Simulation summary

Formula  Symmetry  System  Theory  Remark  Result  experiment
Ti3Mo2Cu  P4/mmm  -  DFT-r2SCAN  without LO-TO splitting  highest optical phonon frequency at Γ 287 cm^-1  -
LaCo2B2  I4/mmm  -3% biaxial strain parallel to (001)  DFT-PBEsol  -  V/N 12.4 Å3/atom  -
Ti2Si2O7  C2/m  -  DFT-PBEsol  -  formation energy per atom -2.82 eV atom⁻¹  -
RbK2F3  Immm  -  PET-MAD-S 1.6 (machine-learned potential)  without LO-TO splitting  highest optical phonon frequency at Γ 313 cm^-1  -
BeCd2Hg3Te6  P3m1  -  DFT-r2SCAN  -  density 6.665 g/cm3; average nearest-neighbour interatomic distance 2.741 angstrom; unit-cell parameter a 4.538 angstrom; unit-cell parameter c 22.37 angstrom; mean bond length between the Be site and its 4 nearest neighbours 2.628 angstrom  -
Sc4ZrCu  P4/mmm  -  DFT-PBEsol  without LO-TO splitting  highest optical phonon frequency at Γ 205 cm^-1  -
Zn2AgB  R3m  -  DFT-PBEsol  -  calculated Eg 0.00 eV  -
Sc2AlN3  P2/m  -  DFT-HSE06  -  calculated Eg 1.43 eV  -
Ca3Zn  Pm-3m  at the lattice parameters of Ca3Mg  HISS  doubtful  lowest zone-center optical phonon frequency (negative if imaginary) 26.93 cm^-1  -
CsNO3  Pmmn  -  DFT-PBEsol  -  formation energy per atom -1.12 eV atom⁻¹  CsNO3 (P31): formation enthalpy -506 kJ/mol (298 K)
orthorhombic ZnGeN2  Pna21  +2% uniaxial strain along [100], other dimensions held  DFT-r2SCAN  -  static dielectric constant ε0 10.4  -
SrHg2As2  R-3m  -  PET-MAD-S 1.6 (machine-learned potential)  -  formation energy per atom -0.40 eV atom⁻¹  -